Simulation summary

Compound & Space group & Method & Result & experimental value \\
\hline
lithium iodide & P6$_3$mc & r2SCAN+rVV10 & density 3.46 g/cm³; energy above competing phases -937 meV/atom; cohesive energy 2.90 eV/atom & LiI (Fm-3m): density 4.08 g/cm³ (theoretical density), cohesive energy 544 kJ/mol (sum over several changes of state) \\
Pb$_5$O$_4$S & P2$_1$/m & r2SCAN+rVV10 & density 8.83 g/cm³; energy above competing phases 23 meV/atom; cohesive energy 4.13 eV/atom & - \\
PbMnF$_6$ & Fm$\bar{3}$m & r2SCAN+U & density 4.39 g/cm³ & - \\
Cs$_3$As$_5$O$_9$ & P31m & r²SCAN & density 3.95 g/cm³; energy above competing phases -24 meV/atom; cohesive energy 4.01 eV/atom & - \\
Na$_2$MgSe$_2$ & P2$_1$/c & r2SCAN+rVV10 & density 3.13 g/cm³; cohesive energy 3.26 eV/atom & - \\
caesium metaphosphate & P2$_1$/c & r2SCAN+rVV10 & density 3.90 g/cm³; energy above competing phases -89 meV/atom; cohesive energy 5.07 eV/atom & - \\
Sr$_3$VN$_3$ & Cmcm & r2SCAN+rVV10 & density 4.57 g/cm³; energy above competing phases 62 meV/atom; cohesive energy 4.74 eV/atom & - \\
Na2CdSe2 & P212121 & r2SCAN+rVV10 & density 4.08 g/cm³; energy above competing phases 25 meV/atom; cohesive energy 2.85 eV/atom & - \\